{"formula": "Ge2Hf3SiN8", "sg": "Pm", "xc": "DFT (PBEsol)", "remark": "doubtful", "formation energy [eV per atom]": -0.98}
{"formula": "wurtzite HgS", "sg": "P6_3mc, No. 186", "experiment": "HgS (P3121): formation enthalpy = -58.2 kJ/mol (298 K, red form)", "xc": "PET-MAD-S 1.6 (machine-learned potential)", "formation energy [eV per atom]": -0.23}